First-principles data

Compound & System & Theory & Remark & Result \\
\hline
the asymmetric 61.9° grain boundary (1 -5 5)/(-7 -1 1) (Σ17) in fcc Au & - & PBEsol + Landauer transport & the same calculation in r2SCAN missed its lab check & ASR (area-specific resistance) 0.202 fΩ m²; ⟨R⟩ for electrons impinging from the (1 $\bar{5}$ 5) grain 15.9 %; ⟨R⟩ for electrons impinging from the ($\bar{7}$ $\bar{1}$ 1) grain 14.4 %; Landauer conductance divided by cross-sectional area 0.7494 ×10¹⁵ S/m² \\
Σ5 (210)[001] symmetric tilt grain boundary in CsCl-type RhAl & - & PBEsol + Landauer transport & the same calculation in r2SCAN missed its lab check on pure metals' clean boundaries & ASR (area-specific resistance) 3.24 fΩ m²; average probability of electron reflection 59.1 %; Landauer conductance divided by cross-sectional area 0.1826 ×10¹⁵ S/m² \\
C54 TiSi2(001) / 4 atomic planes of bcc W(110) / C54 TiSi2(001) junction & bottom to top, 4:11:4 surface-cell matching, strain up to 2.2%, close-packed rows rotated by 13° then 13° from one crystal to the next, a < b < c & r²SCAN + Landauer transport & this method missed its lab check on sharp joins of pure metals; an idealized interface & ASR (area-specific resistance) 2.91 fΩ m²; average probability of electron reflection 60.6 %; Landauer conductance divided by cross-sectional area 0.2085 ×10¹⁵ S/m² \\
Σ41 (443)[1-10] symmetric tilt grain boundary in fcc Cu & - & PBEsol + Landauer transport & the same calculation in r2SCAN missed its lab check; a lower structure may exist; may depend on the cell's size; the boundary changed form in its last relaxation & ASR (area-specific resistance) 0.140 fΩ m²; average probability of electron reflection 13.5 %; Landauer conductance divided by cross-sectional area 0.9655 ×10¹⁵ S/m² \\